Calculated properties

| formula | space group | system | method | remark | ¹¹⁵In nuclear quadrupole coupling constant [MHz] |
|---|---|---|---|---|---|
| bixbyite In2O3 | Ia-3 | vacancy of In next to a vacancy of O, charge 0, spin 1/2, on the In site with 6 O at a mean 2.19 Å, about C1 symmetry, nucleus: In with 6 O at 2.05 to 2.28 Å, 2.28 Å from the atom with the most spin | r²SCAN on HSE06 geometries | this charge is never the stable one; the sign means little, as η is near 1 | 186 |
| ZnGaInO4 | P2/m, No. 10 | complex of an In monovacancy and a W dopant on an In site, Ga and Zn ordered in rows, charge +1, spin 1/2, on the In site with 6 O at a mean 2.19 Å and the In site with 6 O at a mean 2.19 Å, about C1 symmetry, nucleus: In with 6 O at 2.14 to 2.22 Å, 5.06 Å from the atom with the most spin | PBEsol on HSE06 geometries | the sign means little, as η is near 1 | 149 |